Task: estimate the transition-state theory on r2SCAN-D4//PBE0-D3(BJ) result for the gas-phase reaction FeCp2 + HF → FeCpF + CpH (remark: not checked against measurements; the program warned about an electronic state; the products need a change of spin; the barrier from the reactants' complex may be much higher).
Answer: log10 of the pseudo-first-order rate constant in s⁻¹ at 100 Pa of co-reactant and 200 °C -12.1